DFT results

| crystal | symmetry | theory | lattice constant a [Å] | lattice constant c [Å] | density [g/cm³] | mean distance to the nearest neighbour [Å] |
|---|---|---|---|---|---|---|
| BaMgGaSn2 | I-4m2 | GGA-PBEsol | 4.676 | 12.68 | 5.615 | 3.025 |